Calculated properties

According to r2SCAN-L, monoclinic Ir₄PbGe₃ in Pm (remark: doubtful: it includes the strain energy of another functional's geometry) has a formation energy per atom of -0.13 eV atom⁻¹.